Computed values

compound, symmetry, system, theory, result
Tl4Ta2S11 (001) surface, "P-1, #2", terminated by S over Tl, r2SCAN+rVV10, vertical relaxation of surface sulfur (negative towards the centre of the slab) 0.03 Å
SrMn(CO3)2, R-3, "(0001) surface, ending in half a plane of Mn over CO3", r2SCAN+U, vertical relaxation of surface manganese (negative towards the centre of the slab) -0.63 Å